compound, space group, system, observed, theory, calculated band gap [eV]
rock salt calcium monoselenide, -, "+1.5% uniaxial strain along [111], other dimensions held", "unstrained CaSe (NaCl structure, Fm-3m): band gap = 3.85 eV (2 K, indirect, X-Gamma)", DD-RSH-CAM, 3.57
SbI3Br2Cl6, "P-1, no. 2", at 3 GPa, -, DD-RSH-CAM, 2.49
ordered W0.25Mo0.75S0.25Se1.75, "P3m1, no. 156", -, -, HSE06+D3(BJ), 1.07
TiNbNi2Zn2, "P-3m1, no. 164", -2% uniaxial strain along [1-100], -, hybrid DFT (HSE06), 0.00
PbZn4S4Te, "R3m, no. 160", -, -, TASK, 0.00
SnO2 (stannic oxide), "P42/nmc, no. 137", -, "SnO2 (phase not stated): band gap = 3.5 eV (approximate value, undoped n-type)", evGW0@PBEsol, 2.39
Sc2AlN3, "I4/mmm, no. 139", "+2% biaxial strain in the (001) plane, other dimensions held", -, DFT (r2SCAN), 0.73
WH (tungsten monohydride), "P63/mmc, no. 194", -3% biaxial strain in the (0001) plane, -, hybrid DFT (HSE06), 0.00